Computed values

[ωB97X-D3(BJ)] intermediate of the gas-phase ligand exchange Si(OCH3)4 + SiH3N(CH3)2 → Si(N(CH3)2)(OCH3)3 + SiH3OCH3, in the singlet state, with the new bonds and those yet to be cleaved: r(Si–O) for the bond made in the reaction = 1.89 angstrom, Mayer bond index of the Si-O bond that the reaction creates = 0.56
[B3LYP-D4/C-PCM] intermediate in the aqueous cleavage of the Si-O bond of Si(CH3)(OH)2-OSiH3 (a cluster model of a low-k organosilicate) by water, no further explicit waters, etchant at 1 mol/L, associative path; at this point: adduct: r(Si–O_leaving) = 1.748 angstrom
[B3LYP-D4/C-PCM] first intermediate in the aqueous cleavage of the Si-O bond of Si(OSiH3)(OH)2-OH (a cluster model of SiO2) by F⁻ with NH4⁺, 3 further explicit waters, etchant at 1 mol/L, its parts already together, associative path; at this point: adduct: r(Si–O_leaving) = 1.704 angstrom, new-bond length d(Si–F) = 1.758 angstrom, angle of the new bond relative to the bond to the leaving group = 88 degrees
[B3LYP-D4/C-PCM] the second transition state in the aqueous cleavage of the Si-O bond of Si(OH)2-O in the ring Si(OH)2O(SiH2O)3 (a cluster model of SiO2) by H2PO4⁻, 3 further explicit waters, etchant at 1 mol/L, associative path; at this point: H transfer: r(Si–O_leaving) = 1.878 angstrom, modulus of the imaginary frequency ωi = 536 cm⁻¹
[B3LYP-D4/C-PCM] TS3 for Si–O cleavage by H3PO4 in the SiO2 cluster model SiF3-OSi(OH)3 in aqueous solution, 2 further explicit waters, etchant at 1 mol/L, associative path; at this point: 2 H transfers: r(Si–O_leaving) = 1.844 angstrom, modulus of the imaginary frequency ωi = 313 cm⁻¹
[B3LYP-D4/C-PCM] second transition state in the aqueous cleavage of the Si-O bond of Si(OH)2F-OH by acid hydrolysis with H3O⁺, 3 further explicit waters, etchant at 1 mol/L, associative path; at this point: H transfer: r(Si–O_leaving) = 1.691 angstrom, modulus of the imaginary frequency ωi = 462 cm⁻¹
[B3LYP-D4/C-PCM] the intermediate in the aqueous cleavage of the Si-O bond of Si(NH2)2(OH)-OSiH3 (a cluster model of silicon oxynitride) by OH⁻ with N(CH3)4⁺, 3 further explicit waters, etchant at 1 mol/L, its parts already together, associative path; at this point: adduct: r(Si–O_leaving) = 1.779 angstrom
[B3LYP-D4/C-PCM] the third intermediate in the aqueous cleavage of the Si-O bond of Si(OSiH3)2(OH)-OH (a cluster model of SiO2) by water, 3 further explicit waters, in pure water, associative path; at this point: adduct: r(Si–O_leaving) = 1.957 angstrom
[B3LYP-D4/C-PCM] intermediate in the aqueous cleavage of the Si-O bond of Si(OH)3-OAs(OH)2 (a cluster model of arsenic-doped oxide) by F⁻ with NH4⁺, 3 further explicit waters, etchant at 1 mol/L, its parts already together, associative path; at this point: adduct: r(Si–O_leaving) = 1.758 angstrom, new-bond length d(Si–F) = 1.735 angstrom, angle of the new bond relative to the bond to the leaving group = 178 degrees
[B3LYP-D4/C-PCM] first intermediate in the aqueous cleavage of the Si-O bond of Si(CF3)(OH)2-OSiH3 (a cluster model of a low-k film or a silane's monolayer) by acid hydrolysis with H3O⁺, 3 further explicit waters, etchant at 1 mol/L, associative path; at this point: adduct: r(Si–O_leaving) = 1.628 angstrom
[B3LYP-D4/C-PCM] the first transition state in the aqueous cleavage of the Si-O bond of Si(OSiH3)F2-OSiH3 (a cluster model of SiO2) by acid hydrolysis with H3O⁺, 6 further explicit waters, etchant at 1 mol/L, associative path; at this point: Si-O forms: r(Si–O_leaving) = 1.610 angstrom, modulus of the imaginary frequency ωi = 157 cm⁻¹, length of the partially formed Si-O bond = 2.303 angstrom, ∠(incoming group···central atom–leaving group) = 82 degrees
[B3LYP-D4/C-PCM] fifth transition state in the aqueous cleavage of the Si-O bond of Si(OH)F2-OSi(OH)3 (a cluster model of SiO2) by H2F3⁻, 3 further explicit waters, etchant at 1 mol/L, associative path; at this point: Si-O breaks and H transfer: r(Si–O_leaving) = 2.986 angstrom, modulus of the imaginary frequency ωi = 74 cm⁻¹